Simulation summary

TiAs in P63/mmc, -2% biaxial strain in the (0001) plane
functional: PET-OMat-S (machine-learned potential)
energy relative to the unstrained cell: 7.124 meV/atom
mean in-plane stress, positive in tension: -3.258 GPa

monoclinic Ta$_3$VO$_{10}$ in Pm, biaxially strained by -1.5% in the (100) plane
functional: PBEsol
energy relative to the unstrained cell: 8.147 meV/atom
mean in-plane stress, positive in tension: -6.501 GPa